Calculated properties

r²SCAN gives CrAlF6 in Fm-3m (on the lattice of MoAlF6) an average electron effective mass of 1.54 m_0.

r²SCAN predicts that cesium hexafluoroscandate in #225 has an average electron effective mass of 0.47 m_0.

TASK gives Rb₂BaZn₂S₄ in #12 an average electron effective mass of 0.60 m_0.

mTASK gives carbon diselenide in #136 (at 2 GPa) (remark: doubtful) an average electron effective mass of 1.23 m_0.

GGA-PBEsol predicts that Zn₂SeS in #26 has an average electron effective mass of 0.13 m_0.

mBJ predicts that Ir₂BiAsS₂ in #4 has an average electron effective mass of 0.78 m_0.

TM gives tungsten trisulfide in #60 (at 1.5 GPa) an average electron effective mass of 0.36 m_0.

GGA-PBEsol gives RbNiO6I in P312 (at 3 GPa) an average electron effective mass of 2.59 m_0.

optPBE-vdW predicts that BiAs₇O₁₂ in #1 has an average electron effective mass of 1.11 m_0.

GGA-PBEsol gives LiIO3 in P63 (+2% uniaxial strain along [0001], other dimensions held) an average electron effective mass of 0.77 m_0.

rVV10 gives C₆H₆BFO₂ in #14 (remark: doubtful) an average electron effective mass of 2.71 m_0.

r2SCAN+D3(BJ) gives C₄H₈N₁₀O₈ in #2 ((001) biaxial strain, ε = +3%) (remark: doubtful) an average electron effective mass of 6.36 m_0.

GGA-PBEsol gives AgSc₄AlSe₈ in #111 (+1.2% uniaxial strain parallel to [100]) (remark: doubtful) an average electron effective mass of 2.21 m_0.

TM predicts that MgCd₂HgTe₄ in #156 has an average electron effective mass of 0.07 m_0.

r2SCAN+SOC gives ScIn₃AlN₅ in #44 an average electron effective mass of 0.16 m_0.

r²SCAN predicts that NbVO₅ in #9 (+1% uniaxial strain parallel to [010]) (remark: doubtful) has an average electron effective mass of 1.95 m_0.

SCAN+rVV10 predicts that C₈H₉NOS in #2 (at 1.5 GPa) (remark: doubtful) has an average electron effective mass of 2.92 m_0.

GGA-PBEsol gives Al3GaP4S12Se4 in P1 an average electron effective mass of 0.70 m_0.

PBEsol+D3(BJ) predicts that In₂Ga₄SeS₅ in #8 (shear strain of +3.6% between the [010] and [100] directions) has an average electron effective mass of 0.17 m_0.

r²SCAN predicts that C₄H₇BrINSe₂ in #9 (using the C₄H₇BrINS₂ cell parameters) has an average electron effective mass of 7.89 m_0.

AM05 predicts that 2H-strontium nickelate has an average electron effective mass of 1.24 m_0.

HSE06+D3(BJ) gives C54H58Sn2 in P-1 (remark: doubtful) an average electron effective mass of 1.26 m_0.

r²SCAN predicts that CaBiSbB2O7 in R3 has an average electron effective mass of 0.58 m_0.

HSE gives AgAl₂S₃I in #8 an average electron effective mass of 0.26 m_0.

HSE06+D3 predicts that GaSF in P3m1 (at 2 GPa) has an average electron effective mass of 0.28 m_0.

r²SCAN gives KIBr₂ in #194 an average electron effective mass of 0.72 m_0.

HSE gives Li₅HF₄ in #166 ((0001) biaxial strain, ε = +4.5%) an average electron effective mass of 0.73 m_0.

GGA-PBEsol predicts that Ga₂AlB₂N₅ in #160 has an average electron effective mass of 0.42 m_0.

GGA-PBEsol predicts that In2AlP2As in P3m1 (+0.8% biaxial strain in the (0001) plane) has an average electron effective mass of 0.06 m_0.

HSE predicts that alpha-nickel molybdate in #12 (+2.4% equibiaxial strain in (001), other strain components zero) (remark: doubtful) has an average electron effective mass of 3.96 m_0.

HSE predicts that GdYO₄ in #8 (remark: doubtful) has an average electron effective mass of 1.15 m_0.

rev-vdW-DF2 predicts that SiI₃At in #31 has an average electron effective mass of 1.34 m_0.